magnesium hafnate (MgHfO₃) in R3c was studied in r²SCAN, quasi-harmonic to first order, where its mean linear thermal expansion coefficient at 300 K from r2SCAN equals 7.4 10⁻⁶/K, its average linear thermal expansion coefficient from 300 to 1000 K calculated with r2SCAN equals 8.9 10⁻⁶/K, its Grüneisen γ (300 K, r²SCAN) equals 1.34 and its (∂P/∂T)_V at 300 K (r2SCAN) equals 3.70 MPa/K.
Fe₂CoNi in Pmmm was studied in r²SCAN, where its incompressibility equals 190 GPa.
Ba₂GaO₂N in C2/c was studied in r²SCAN, where its volume equals 17.8 Å^3/atom.
Within Boltzmann equation in r²SCAN, Be₂TeSe in Pna2₁ is found to have a Wigner coherence term as a fraction of the total lattice thermal conductivity at 300 K (r2SCAN, Boltzmann transport) of 0.00 %, a κ_L anisotropy (max/min) at 300 K from the r²SCAN phonon BTE of 1.13, a lattice thermal conductivity along the least conductive direction at 300 K (BTE, r2SCAN) of 32.77 W/(m·K), a mean phonon Γ/ω at 300 K (r2SCAN BTE) of 0.30 % and an orientationally averaged κ_lat at 300 K from r2SCAN of 34.4 W/(m·K).
Within r²SCAN, GaBP₂ in P4̄m2 is found to have a theoretical bandgap energy of 0.68 eV.
Ge₂W₂Mo₃N₄Te₆S₂ in P3 was studied in HSE, where its heat of formation equals -0.38 eV/atom.
Within r²SCAN+rVV10, ThBiSb in I4/mmm is found to have a product of bulk resistivity and electron mean free path of 23.9 10⁻¹⁶ Ω m², a ρλ along the best axis of 19.7 10⁻¹⁶ Ω m², a ρλ figure of merit along the least favorable axis of 41.8 10⁻¹⁶ Ω m² and a transport spin polarization (negative if minority spins dominate) of 0.00 %.
The (11-20) surface of AlGeP in P3m1 was studied in r²SCAN, where its IP equals 5.21 eV.
Within r²SCAN, Be₈GeSi₂As₂Se₇ in Pmn2₁ is found to have a shear modulus μ of 57 GPa and a Young's modulus of 138 GPa.
K₃TaSeS₃ in R3c was studied in r²SCAN+rVV10, where its calculated density equals 3.34 g cm⁻³ and its cohesive energy equals 4.31 eV/atom.
Within r²SCAN, OsIr₂ZnGa₂Ge₂ in P4̄n2 is found to have a heat of formation of -0.28 eV/atom.
Within r²SCAN+U, rhodonite (manganese(II) metasilicate) (remark: the magnetic order is undecided) is found to have a net magnetization of 0.20 μB per atom.